GGA-PBEsol run on B2 GaCo (Pm-3m, No. 221), tin substituting for cobalt, 1 in 16 finished: electronic density of states near the Fermi level (within about 0.4 eV) = 0.560 states/eV per atom, spin polarisation of the electronic states near the Fermi level = 10.91 %, total magnetic moment per cell = 5.715 μ_B, max. atomic spin moment m_s = 0.514 μ_B
HSE06 hybrid DFT run on NbCrCN (P4/mmm, No. 123) finished: electronic density of states near the Fermi level (within about 0.4 eV) = 0.277 states/eV per atom, max. atomic spin moment m_s = 2.822 μ_B
r²SCAN+SOC run on In3Au4Sb (I4/mmm, No. 139), neutral gold-site vacancy (next to 5 In and 1 Sb), 32-atom cell (remark: doubtful) finished: electronic density of states near the Fermi level (within about 0.4 eV) = 0.340 states/eV per atom
r2SCAN meta-GGA run on Co2Fe7Mn5Ge2 (Pm, No. 6) finished: electronic density of states near the Fermi level (within about 0.4 eV) = 0.692 states/eV per atom, spin polarisation of the electronic states near the Fermi level = -9.78 %, max. atomic spin moment m_s = 3.314 μ_B, ΔH_mix relative to Fe6CoGe (R-3m) and Mn6CoGe (R-3m) = -1.598 meV per atom
r²SCAN+D4 run on La6P5S (C2/m, No. 12) finished: electronic density of states near the Fermi level (within about 0.4 eV) = 0.200 states/eV per atom
rVV10 run on Sn3HfS7Te (P3m1, No. 156), indium substituting for hafnium, 1 in 4 finished: electronic density of states near the Fermi level (within about 0.4 eV) = 0.275 states/eV per atom
HSE06 hybrid DFT run on PdLa2Sb2 (P63mc, No. 186), neutral palladium interstitial, 40-atom cell finished: electronic density of states near the Fermi level (within about 0.4 eV) = 0.130 states/eV per atom
GGA-PBEsol run on RhMgSr2O6 (R-3, No. 148), sodium substituting for strontium, 1 in 6 (remark: not the ground state; doubtful) finished: electronic density of states near the Fermi level (within about 0.4 eV) = 0.547 states/eV per atom, spin polarisation of the electronic states near the Fermi level = -0.19 %, total magnetic moment per cell = 1.986 μ_B, max. atomic spin moment m_s = 0.888 μ_B
r2SCAN meta-GGA run on Y4LaSe5 (R-3m, No. 166), neutral nitrogen interstitial defect, 30-atom cell finished: electronic density of states near the Fermi level (within about 0.4 eV) = 0.426 states/eV per atom
r²SCAN+D3(BJ)-ATM+SOC run on V5P3 (P63/mcm), C substituting for P, 1 in 12 finished: electronic density of states near the Fermi level (within about 0.4 eV) = 0.794 states/eV per atom
vdW-DF-cx run on WMo9Ge6 (C2), Nb substituting for Mo (6-fold site), 1 in 18 finished: electronic density of states near the Fermi level (within about 0.4 eV) = 0.677 states/eV per atom
GGA-PBEsol run on AlGa2Fe6 (C2/m, No. 12), neutral aluminum on the iron site (next to 1 Al, 9 Fe and 4 Ga), 27-atom cell finished: electronic density of states near the Fermi level (within about 0.4 eV) = 0.696 states/eV per atom, spin polarisation of the electronic states near the Fermi level = -27.06 %, total magnetic moment per cell = 36.06 μ_B, max. atomic spin moment m_s = 2.332 μ_B